At the GFN1-xTB (tight binding) level, TaSi$_{7}$C$_{8}$ (R3m) (ε = +2.4% along [0001], all other strain components zero) shows a calculated band gap of 0.00 eV.